Task: estimate the r²SCAN result for S at the coincidence interface of Ir(111) with N-terminated WC-type TaN(0001) (one solute atom per 1.02 nm², matched at 16:13 surface cells, rotated by 13.9°, TaN strained by 2.7% and 2.7%) (remark: not checked against measurements; an idealized interface, with no sites tried inside the TaN; the fracture surfaces are metastable; the host has moments that may be an artifact).
Answer: free-surface segregation energy of a substitutional solute in iridium, segregated to the Ir fracture surface (negative if bound) -4.98 eV

Q: What does r²SCAN give for Ag segregated at the Σ7 (321)[-111] symmetric tilt grain boundary in fcc Ir (area per solute atom of 0.83 nm²) (remark: not checked against measurements)?
A: The ΔE_seg,FS from substitutional bulk Ir, solute in as-cleaved position, negative if bound is -1.60 eV.

Q: What does r²SCAN give for Zr at the Ir(111)/β-Si3N4(0001) coincidence interface (1 solute per 1.60 nm², 25:3 surface unit cell match, twist angle 30°, Si3N4 strain 3.2% and 3.2%) (remark: not checked against measurements; an idealized interface, with no sites tried inside the Si3N4; the fracture surfaces are metastable)?
A: The free-surface segregation energy of a substitutional solute in iridium, segregated to the Ir fracture surface (negative if bound) is -0.78 eV.

Task: estimate the r²SCAN result for Si at the coherent interface of Ir(111) with Ru(0001) (one solute atom per 0.77 nm², matched at 1:1 surface cells, rotated by 0°, Ru strained by 0.5% and 0.5%) (remark: not checked against measurements; an idealized interface, with no sites tried inside the Ru; the conductor would break within itself first).
Answer: surface segregation energy of the solute at the Ru fracture surface relative to a substitutional site in bulk Ir (negative = favorable) -0.64 eV

Q: What does r²SCAN give for germanium at the coincidence-lattice interface of iridium (111) with the oxygen-terminated (0001) face of α-quartz SiO2 (1 solute per 0.83 nm², 13:4 surface unit cell match, twist angle 13.9°, SiO2 strain -0.4% and -0.4%) (remark: not checked against measurements; an idealized interface, with no sites tried inside the SiO2; the partner has distorted; may depend strongly on the coverage; the fracture surfaces are metastable; the bare oxygen-rich face may have a lower form)?
A: The free-surface segregation energy of a substitutional solute in iridium, segregated to the Ir fracture surface (negative if bound) is -1.89 eV.